{"compound": "YPtP", "space_group": "P6̄m2", "method": "r²SCAN", "shear modulus [GPa]": 54, "Young's modulus [GPa]": 142}
{"compound": "BiPt4Te3", "space_group": "Imm2", "method": "r²SCAN", "shear modulus [GPa]": 18, "Young's modulus [GPa]": 50}
{"compound": "theta-TaN", "space_group": "P6̄m2", "experiment": "TaN (hcp): Young's modulus = 575.6 GPa", "method": "r²SCAN", "shear modulus [GPa]": 258, "Young's modulus [GPa]": 625}
{"compound": "monoclinic FePO4", "space_group": "P21/c", "method": "r2SCAN+U", "shear modulus [GPa]": 31, "Young's modulus [GPa]": 79}
{"compound": "YCuOSe", "space_group": "P4/nmm", "method": "r2SCAN+rVV10", "shear modulus [GPa]": 42, "Young's modulus [GPa]": 110}
{"compound": "Heusler Ni₂ZrGa", "method": "r²SCAN", "shear modulus [GPa]": 27, "Young's modulus [GPa]": 77}
{"compound": "V₄Zn₅", "space_group": "I4/mmm", "method": "GGA-PBE", "shear modulus [GPa]": 55, "Young's modulus [GPa]": 145}
{"compound": "PtCuB", "space_group": "Fddd", "method": "r²SCAN", "shear modulus [GPa]": 61, "Young's modulus [GPa]": 162}